Q: What does PET-OMat-S (machine-learned potential) give for Zr₂Hf₂CN₃ (#160) (remark: without LO-TO splitting)?
A: The highest-frequency Γ mode without LO–TO splitting is 596 1/cm.